Calculated properties

crystal & space group & functional & real part of the dielectric function at 633 nm & dielectric loss factor ε″ at 633 nm wavelength \\
\hline
Sc2HfCu3 & Cmmm & r²SCAN & -2.2 & 9.6 \\
tetragonal Pt$_6$RhZr & P4/mmm & r²SCAN & 2.2 & 36 \\
SrPd4SbAs2 & P4/mmm & r²SCAN & -2.4 & 10 \\
hexagonal Ti$_5$CSb$_3$ & P6$_3$/mcm & r²SCAN & 5.4 & 20 \\
orthorhombic AlScY$_2$ & Imm2 & r²SCAN & 0.66 & 18 \\
cubic Cu$_4$RhSc & F$\bar{4}$3m & r²SCAN & 3.9 & 19 \\
cubic TiGaSr$_2$O$_6$ & Fm$\bar{3}$m & r²SCAN & 2.5 & 0.41 \\
tetragonal Bi$_2$SnIn & P4/mmm & r2SCAN+rVV10 & -28 & 25 \\
HfVIr & Imma & r²SCAN & 3.2 & 28 \\
TiTaMo & Cmcm & r²SCAN & -6.4 & 24 \\
Zr2TaC3 & Pnma & r²SCAN & 6.9 & 6.4 \\
orthorhombic Ga$_3$PdSc$_2$ & Fmmm & r²SCAN & -2.0 & 19 \\
monoclinic CoNiS$_4$ & P2/m & r2SCAN+rVV10 & 2.6 & 21 \\
rhombohedral LaBaSe$_2$ & R$\bar{3}$m & r2SCAN+rVV10 & 1.1 & 2.0 \\
hexagonal GaCoNb & P$\bar{6}$2m & r²SCAN & 13 & 33 \\
EuMnNH2 & P4/mmm & r²SCAN & 4.7 & 7.7 \\